[r2SCAN] CdHgAsBr [R3m]: volume = 31.7 Å3/atom
[PBEsol] TiV2NbO8 [Immm]: volume = 10.4 Å3/atom